formula, space group, system, functional, remark, result, measured
RbCsGeCl4, I4mm, -1% uniaxial strain along [110], HSE06 hybrid DFT, without LO-TO splitting, highest phonon wavenumber at q = 0 (without LO–TO splitting) 210 cm-1, -
A15 Nb3Sn, Pm-3n, +0.8% uniaxial strain along [001], MACE-MPA-0 (machine-learned potential), -, E(ε) − E(0) 0.667 meV/atom; uniaxial stress σ (positive in tension) 1.410 GPa, -
YLaO2H2, P-4m2, 1 + 1 superlattice, HSE06 hybrid DFT, -, electron effective mass 0.59 m₀, -
ZnTe, P6422, -2.4% biaxial strain in the (11-20) plane, BEEF-vdW, -, calculated Eg (direct) 0.188 eV, unstrained ZnTe (F-43m): band gap 2.26 eV (298 K)
hafnium tin oxide (HfSnO4), C2/c, +1.5% biaxial strain in the (100) plane, MACE-MPA-0 (machine-learned potential), -, E(ε) − E(0) 5.639 meV/atom; average in-plane stress (tensile positive) 4.987 GPa, -
intermetallic Pt3Cd2Cu, P-3m1, -, HSE06 hybrid DFT, -, formation energy -0.23 eV/atom, -
Zr2Pd2AlSb, I-42d, -, r2SCAN meta-GGA, without LO-TO splitting, highest phonon wavenumber at q = 0 (without LO–TO splitting) 295 cm-1, -
intermetallic MoCu, Pmma, -, RPA@r²SCAN, -, formation energy 0.26 eV/atom, -
Ti2Mo2S5Te3, P3m1, +2.25% uniaxial strain along [1-100], rVV10, -, mean atomic volume 22.1 Å³ per atom, -
Au4Ag2ZnCd, I4/mmm, +2% uniaxial strain along [110], r²SCAN+SOC, -, average DOS within approximately ±0.2 eV of the Fermi level 0.284 states/eV per atom, -
magnesium lead zinc selenide (MgPb2Zn2Se5), I-4m2, -, HISS, -, minimum optical phonon frequency ω_min at the Γ point (imaginary modes negative) -40.78 cm-1, -
intermetallic Ti3Ru, Immm, on the lattice of Zr3Ru, DFT (PBEsol), without LO-TO splitting, highest phonon wavenumber at q = 0 (without LO–TO splitting) 176 cm-1, -